Computed values

Zn6S5Se in C2, (100) surface, 11.5 Å film
functional: HSE12
calculated band gap: 3.64 eV

TiNbRu2 in P4/mmm
functional: hybrid DFT (HSE06)
calculated band gap: 0.00 eV